In$_{3}$Se$_{4}$ (P-3m1, #164) by vdW-DF3-opt2 => volume per atom 29.2 A^3/atom
Ti$_{4}$Co$_{4}$Ge$_{7}$ (I4/mmm, #139), (211)-oriented surface, spin polarisation off by r2SCAN meta-GGA => surface energy σ 1.76 J m⁻²
Ca2Rh3Zn (R-3m) by r2SCAN meta-GGA => modulus of rigidity (G) 43 GPa, modulus of elasticity 116 GPa
FeIn$_{8}$(PF$_{6}$)$_{7}$F$_{6}$ (P1, #1) by r2SCAN meta-GGA => calculated density 3.57 g/cc, decomposition energy ΔE$_{d}$ (compound minus competing phases) 78 meV/atom, E$_{coh}$ 4.00 eV/atom
HfVP (Pnma), (210) surface by r2SCAN meta-GGA => workfunction 4.00 eV
Zr$_{5}$Ge$_{2}$Te$_{2}$ (Cmce, #64) by r2SCAN+rVV10 => calculated density 7.45 g/cc, decomposition energy ΔE$_{d}$ (compound minus competing phases) 31 meV/atom, E$_{coh}$ 5.74 eV/atom, DOS(E$_{F}$) 0.40 per eV per atom
LiSrAl$_{3}$N$_{4}$ (strontium lithium nitridoaluminate) (P-1, #2), neutral Al vacancy ($\mathrm{V_{Al}}$) by r2SCAN meta-GGA => change in total supercell magnetisation on introducing a vacancy 3 μB
CsCO2N5 (C2/c) by HSE06 hybrid DFT => theoretical direct gap E$_{g}$^dir 4.30 eV
B2 DyAl by r2SCAN meta-GGA => formation energy E$_{f}$ of the most favorable swap defect between two different elements 1.84 eV
Ta$_{5}$Mo$_{4}$Fe (R-3m, #166), (11-23)-oriented surface by r2SCAN meta-GGA => surface energy σ 3.12 J m⁻²
MgF$_{2}$ (magnesium fluoride) (Pbcn, #60), Al interstitial ($\mathrm{Al_{i}}$) by the study of a defect (r2SCAN, against HSE06's band edges) => defect formation energy at mid-gap under the most favorable growth conditions -0.96 eV, interstitial formation energy at mid-gap (elemental reference) -0.96 eV
ScGa$_{8}$V$_{7}$O$_{24}$ (P-3m1, #164) by r2SCAN+U (remark: the magnetic order is undecided) => site magnetic moment (max.) 1.62 μB, magnetisation μ$_{0M}$ 0.39 T, FM stabilisation energy against the most favourable competing order 0.0 meV per magnetic atom